First-principles data

With DFT-r2SCAN, we obtain for an In atom (with a share of the trapped electrons; neighbours O at 2.10, 2.10 and 2.14 Å; nearest metal In at 2.84 Å; 1.42 Å from the defect) at an O vacancy (charge 0; the missing O was bonded to 4 In; nearest metals In at 1.4 Å, In at 2.0 Å, In at 2.4 Å, In at 2.8 Å and Zn at 3.7 Å) in amorphous In-Zn-O with In:Zn = 2:1 (remark: not checked against measurements; a learned potential made the glass; with the core hole its sign may differ) an initial-state In 1s core-level binding energy shift relative to the In average in the defect-free film of 0.54 eV and an initial-state ΔBE(In 1s) vs. the same atom without the defect of 0.42 eV.